[BLYP] tantalum titanium vanadium oxide TaTi2VO8 [Pmmm, #47] (remark: doubtful: it includes the strain energy of another functional's geometry): formation energy = -2.99 eV per atom
[PBE] intermetallic RuFe [Pm-3m, #221] (remark: doubtful): spin polarisation near the Fermi level = -12.22 %, shear modulus (Hill average) = 96.36 GPa, Young's modulus (Hill average) = 251.3 GPa, elastic constant C12 = 181.4 GPa, Poisson's ratio (Hill average) = 0.304, longitudinal speed of sound in a polycrystal = 5.827 km/s
[PBE+U] strontium cerium oxide SrCeO3 [P3m1, #156]: hole mass (harmonic mean over directions) = 3.475 m_e, shear modulus (Hill average) = 27.29 GPa, Young's modulus (Hill average) = 75.23 GPa, elastic constant C11 = 173.9 GPa, elastic constant C12 = 123.8 GPa
[PBEsol] intermetallic W3Ag [Cmmm, #65], at 3 GPa: longest distance from W to its first shell of neighbours = 3.197 Å, change in volume = -1.173 %